{"compound": "Mo(CO)₆/cubic TaN(100) adsorption system (bare surface, distorted)", "system": "intact molecule, surface coverage 0.65 nm^-2", "method": "vdW-DF2", "remark": "the thin slab distorts; the surface is metastable, as it has a lower form", "shortest bond from adsorbate C to surface Ta [Å]": 2.06}